Calculated properties

Calculations on the recoil ejection of O from the surface of chlorinated rutile TiO2(110), with 2.6 terminal Cl and 2.6 bridging Cl per nm² (kick along the outward normal to the O atom, which has 2 O-Ti bonds to the surface and lies 1.26 Å below the highest atom, 1.15 nm² cell at 0 K) with RPBE on r²SCAN geometries (remark: not checked against measurements) yield a vertical dissociation energy for removing a neutral oxygen atom at fixed geometry of 7.29 eV.
With r²SCAN molecular dynamics, we obtain for the recoil ejection of O from the surface of adsorbate-free amorphous Al2O3 (single trajectory, O bonded to 3 Al atoms of the slab and 0.71 Å lower than the highest atom, given 12.44 eV of kinetic energy along the outward normal, 1.11 nm² supercell, T = 0 K) (remark: a learned potential made the glass) a restoring force F acting on the recoiling O atom at 4.48 fs of 4.69 eV/Å, a restoring force F acting on the recoiling O atom at 9.44 fs of 6.27 eV/Å, a restoring force F acting on the recoiling O atom at 14.34 fs of 5.62 eV/Å, a restoring force F acting on the recoiling O atom at 21.62 fs of 3.18 eV/Å, a restoring force F acting on the recoiling O atom at 30.29 fs of 1.38 eV/Å and a restoring force F acting on the recoiling O atom at 40.03 fs of 0.95 eV/Å.
Calculations on Ag interstitial in a-Zn2SiO4 (averaged over the lowest-energy site in each cell) with r²SCAN+rVV10 on r²SCAN geometries (remark: not checked against measurements; a learned potential made the glass; a charge between them is left out, as it didn't stay on the guest) yield a (+1/-1) CTL above the VBM of 2.57 eV.
With DFT (r2SCAN), we obtain for a free-standing 0.42 nm thick (110) film of OsSi in Pm-3m (2 atomic layers, 300 K, current along [001]) (remark: not checked against measurements) a ballistic Landauer conductance per width of 5.76 G₀/nm, a Sharvin conductance per unit cross section GSh/A of 1.07 ×10¹⁵ S/m², a ratio of ballistic conductance per cross-sectional area to that of the bulk of 2.47 and a conductivity relative to bulk at the same constant relaxation time of 1.00.
With HSE06 on r²SCAN geometries, we obtain for a Ga atom (neighbours O at 1.80, 1.88 and 1.91 Å; H at 1.74 Å; nearest metal In at 3.21 Å; 1.74 Å from the defect) at an O vacancy holding two H (charge +2; as one H on metal and a hydroxyl; the missing O was bonded to 2 In and 1 Ga; nearest metals Ga at 1.9 Å, In at 2.2 Å, In at 2.2 Å, In at 3.4 Å and In at 3.7 Å) in amorphous In-Ga oxide (In:Ga = 2:1) (remark: such values missed their lab check; a learned potential made the glass) a gallium-71 quadrupolar coupling C_Q of -23.8 MHz and an electric-field-gradient (EFG) asymmetry η of 0.73.
With harmonic transition-state theory on r²SCAN+rVV10//rev-vdW-DF2, we obtain for the reaction CH3CH(CH3)OH* → CH3CH(CH2)OH* + H* on Rh(111) precovered with 3.0 CH2CHCH2 per nm² (1.01 nm² cell) (remark: the same calculation in rev-vdW-DF2 missed its lab check on clean surfaces' barriers; the slab's lower magnetic state isn't used; may be too fast, as any rise to the separated fragments isn't counted) a log10 of the rate constant of the forward reaction in s⁻¹ at 200 °C of 5.4, a log10 of the rate constant of the forward reaction in s⁻¹ at 300 °C of 6.6 and a log10 of the rate constant of the forward reaction in s⁻¹ at 400 °C of 7.4.
With RPBE//rev-vdW-DF2, we obtain for C2 surface species on a NiAl(100) slab with aluminum termination (remark: the same calculation in rev-vdW-DF2 missed its lab check) a ΔEf [CH4(g)/H2(g) reference] of 3.76 eV.
With r²SCAN+rVV10//rev-vdW-DF2, we obtain for the reaction Ti(C6H6)2(g) + 1/3 Si3H8(g) → TiSi(s) + 2 C6H6(g) + 4/3 H2(g) (remark: this method missed its lab check, putting depositions too far uphill) an E_elec(products) − E_elec(reactants) of -1.67 eV, a free energy change of the reaction at 200 °C, 1 bar of each gas of -2.77 eV, a free energy change of the reaction at 300 °C, 1 bar of each gas of -2.99 eV and a free energy change of the reaction at 400 °C, 1 bar of each gas of -3.22 eV.
With r²SCAN+rVV10, we obtain for the band of the skeletal bend at CH bonded to two C and two Mo (the lower in wavenumber of 2 such; 2 modes per cell) at the reacting site before the step C5H5* → C5H4* + H* (earlier: Cp is adsorbed alone) on bare Mo(110) (1.1 nm² cell) (remark: not checked against measurements) an integrated IR absorption intensity per cell, polarised along the surface normal of 0.0 km/mol.
Calculations on an m-Hf0.5Zr0.5O2 (-111) slab in vacuum (P21/c, 6 cation layers) (Hf and Zr on alternating planes, each surface covered with 2 H2O per 44 Å² cell) with one-shot HSE06 on r²SCAN+rVV10 orbitals and geometries (remark: not checked against measurements; sensitive to the arrangement of H) yield an ionization energy shift with respect to the bare film (referenced to the bulk band edge, average of both faces) of -0.63 eV.
With ωB97M-V//r²SCAN+rVV10, we obtain for the etch step (*N)2(*NH)Si(NH2) + HF(g) + H2O(g) → (*N)2SiF(NH2)···*NH2 + H2O(g) (HF adding across the Si-N back bond (to *NH), with H2O as the proton's relay) on β-phase Si3N4(0001) with mixed surface termination, 6.0 NH2 plus 6.0 NH per nm² (1.50 nm^2 surface supercell) (remark: not checked against measurements; a better way to the gas may need less) an energy change on desorption of the gaseous product of 0.67 eV.
Calculations on the Zn_Ga–Ca_Ga pair in monoclinic gallium oxide (charge -1, spin 1/2, on the Ga site with 4 O at a mean 1.84 Å and the Ga site with 6 O at a mean 2.00 Å, about C1 symmetry, nucleus: Ga with 4 O at 1.81 to 1.86 Å, 1.86 Å from the atom with the most spin) with r²SCAN on HSE06 geometries (remark: the isotropic part lacks core polarization; in a test radical the isotropic part was over 25% off the all-electron value) yield an A_iso(⁶⁹Ga) of -77.3 MHz and a ⁶⁹Ga anisotropic hyperfine parameter b (A∥ = a + 2b) of -1.20 MHz.
With optB88-vdW//rev-vdW-DF2, we obtain for Ir(C2H4)2Cp adsorbed on Si-terminated IrSi(011) (axes b < a < c) (remark: the same calculation in rev-vdW-DF2 missed its lab check) a formation energy (against Ir(C2H4)2Cp(g)) of -1.68 eV.
Calculations on an O atom (bonded to 1 In and 3 Zn; to 1 In and 4 Zn without the defect; 3.54 Å from the defect) at an O vacancy holding one H (charge +1; as H on metal; the missing O was bonded to 4 Zn; nearest metals Zn at 1.9 Å, Zn at 1.9 Å, Zn at 2.4 Å, Zn at 3.1 Å and Zn at 3.2 Å) in amorphous In-Zn oxide (In:Zn = 1:2) with LAK on r²SCAN geometries (remark: such values missed their lab check; a learned potential made the glass) yield an electric quadrupole coupling constant C_Q of the O-17 nucleus of -2.20 MHz.
Calculations on an O atom (bonded to 2 Ga at 1.83 to 1.88 Å) in amorphous oxide with a metal composition of In:Ga:Zn = 1:4:1 (quenched structure 7, no defects) with DFT (r2SCAN) (remark: such values missed their lab check; a learned potential made the glass) yield an electric quadrupole coupling constant C_Q of the O-17 nucleus of 6.34 MHz and an electric-field-gradient (EFG) asymmetry η of 0.67.
Calculations on O interstitial near the amorphous Al2O3/amorphous InGaZnO4 interface (z = 4.4 Å into a-InGaZnO4 (z = 0 at interface 1), nearest bonded atoms 2 O at q = +2, 2 Ga and 1 Zn at q = -2) with hybrid DFT (HSE06) (remark: one site in one model; the glass itself may hold the carrier; includes a wider rearrangement of the stack; the defect moves or rebonds away from this site; its depth differs with its charge; this method missed its lab check) yield a defect level (+2/0) above EV of a-InGaZnO4 of 0.91 eV, an EC − Et (+2/0, a-InGaZnO4) of 1.71 eV, a defect level (+2/0) above EV of a-Al2O3 of 0.50 eV and an EC − Et (+2/0, a-Al2O3) of 4.94 eV.